crystal, space group, system, theory, remark, result
LaAgSb2(100) surface, P4/nmm, 8.8 Å thick layer, r2SCAN meta-GGA, doubtful: it includes the strain energy of another functional's geometry, surface formation energy 0.9 J m-2
InGa2Al2P2As3, Pm, -, DFT (PBEsol), -, electron effective mass m* 0.08 mₑ
TaNb2N3, P-6m2, "neutral Ta-site vacancy (VTa), 24-atom supercell", AM05, -, DOS near EF (about ±0.4 eV) 0.268 states/eV per atom
open-framework Si (Si24), -, "neutral lattice vacancy (VSi) (site 1 of 3), 36-atom supercell", r2SCAN meta-GGA, -, "avg. 1NN radial relaxation around the defect (+ outward, − inward) -0.096 Å; largest displacement of a host atom 0.334 Å"
Li3Pb, Fm-3m, "neutral Li vacancy (next to 8 Li), 32-atom cell, Pb-rich", LAK, doubtful: it includes the strain energy of another functional's geometry, ΔEf 0.6 eV
Al3Ag(111) surface, Pm-3m, 7.0 Å thick layer, PBE+D3, -, work function 4.1 eV
TiMoC(100) surface, I-4m2, 8.5 Å thick layer, DFT-LDA, -, work function 4.3 eV
LaAu3(0001) surface, P63/mmc, 9.4 Å thick layer, vdW-DF-cx, doubtful: it includes the strain energy of another functional's geometry, surface formation energy 1.5 J m-2